Zn4AgPdLa2 (Amm2); DFT (r2SCAN); ρλ along the worst axis 25.0 ×10⁻¹⁶ Ω m²
YCa2Sr3Te6 (C2/m); r2SCAN+rVV10; ρλ along the worst axis 66.3 ×10⁻¹⁶ Ω m²
LaNi2Cu2 (I4/mmm); DFT (r2SCAN); ρλ along the worst axis 17.2 ×10⁻¹⁶ Ω m²
Al11RhBa (C2/m); DFT (r2SCAN); ρλ along the worst axis 20.7 ×10⁻¹⁶ Ω m²
Fe3Y4C5 (C2/m); DFT (r2SCAN); ρλ along the worst axis 112 ×10⁻¹⁶ Ω m²
Fe4HfSi2 (Pnnm); DFT (r2SCAN); ρλ along the worst axis 67.0 ×10⁻¹⁶ Ω m²
PdLaGe (P-6m2); DFT (r2SCAN); ρλ along the worst axis 20.4 ×10⁻¹⁶ Ω m²
InRh2Ca8 (C2); DFT (r2SCAN); ρλ along the worst axis 44.8 ×10⁻¹⁶ Ω m²
Au6Cu2Mn (C2/m); DFT (r2SCAN); ρλ along the worst axis 19.3 ×10⁻¹⁶ Ω m²
ordered Nb2W2.5Mo0.5 (P4/mmm); DFT (r2SCAN); ρλ along the worst axis 10.3 ×10⁻¹⁶ Ω m²
CoHfB3 (Cmcm); DFT (r2SCAN); ρλ along the worst axis 40.4 ×10⁻¹⁶ Ω m²
InTlBa2 (Amm2); DFT (r2SCAN); ρλ along the worst axis 66.9 ×10⁻¹⁶ Ω m²
Pd5MgP (P4/mmm); DFT (r2SCAN); ρλ along the worst axis 22.3 ×10⁻¹⁶ Ω m²
Sr2AuGaP (P21/m); r2SCAN+rVV10; ρλ along the worst axis 97.3 ×10⁻¹⁶ Ω m²
GaZn2Y3 (P4/mmm); DFT (r2SCAN); ρλ along the worst axis 19.5 ×10⁻¹⁶ Ω m²
Nb2PtBe2 (P4/mbm); DFT (r2SCAN); ρλ along the worst axis 25.9 ×10⁻¹⁶ Ω m²
Co3MnTi2 (P-3m1); DFT (r2SCAN); ρλ along the worst axis 26.8 ×10⁻¹⁶ Ω m²; current spin polarisation P 65 %
ordered Mg1.5Zn0.5Pt (Cmmm); DFT (r2SCAN); ρλ along the worst axis 11.3 ×10⁻¹⁶ Ω m²
ZnAu5Cu2 (I4/mmm); DFT (r2SCAN); ρλ along the worst axis 10.2 ×10⁻¹⁶ Ω m²
MnWNb2 (P4/mmm); DFT (r2SCAN); ρλ along the worst axis 11.5 ×10⁻¹⁶ Ω m²
GaAuBa (P-6m2); DFT (r2SCAN); ρλ along the worst axis 56.2 ×10⁻¹⁶ Ω m²
Mo3W6Nb2 (C2/m); DFT (r2SCAN); ρλ along the worst axis 12.0 ×10⁻¹⁶ Ω m²
Ga2Ir4FeMg (P4/mmm); DFT (r2SCAN); ρλ along the worst axis 26.1 ×10⁻¹⁶ Ω m²; current spin polarisation P 51 %
CoNi2ZnN (P4/mmm); DFT (r2SCAN); ρλ along the worst axis 22.3 ×10⁻¹⁶ Ω m²; current spin polarisation P 45 %
AlZn4Ag7 (C2/m); DFT (r2SCAN); ρλ along the worst axis 10.6 ×10⁻¹⁶ Ω m²
AlCu4Zr (P6/mmm); DFT (r2SCAN); ρλ along the worst axis 11.8 ×10⁻¹⁶ Ω m²
Sn2CoAc (Cmcm); DFT (r2SCAN); ρλ along the worst axis 115 ×10⁻¹⁶ Ω m²
CuPdBaSi2 (I-4m2); DFT (r2SCAN); ρλ along the worst axis 13.6 ×10⁻¹⁶ Ω m²
SnTiZr2 (P4/mmm); DFT (r2SCAN); ρλ along the worst axis 25.5 ×10⁻¹⁶ Ω m²
ordered Ba0.5Ca0.5AgIn (P-3m1); DFT (r2SCAN); ρλ along the worst axis 39.1 ×10⁻¹⁶ Ω m²
La4Sc (R-3m); DFT (r2SCAN); ρλ along the worst axis 34.3 ×10⁻¹⁶ Ω m²
CrFeN2 (I-42d); DFT (r2SCAN); ρλ along the worst axis 31.6 ×10⁻¹⁶ Ω m²; current spin polarisation P -100 %